{"compound": "hexagonal GeSb4Te7", "system": "Mn incorporated on the Ge sublattice (Mn_Ge), 1 out of 4", "method": "r2SCAN+rVV10", "lattice constant a [Å]": 4.271, "lattice constant c [Å]": 24.12, "mean distance from the doped site to its 6 nearest neighbours [Å]": 2.917, "change in volume per atom [%]": -0.242}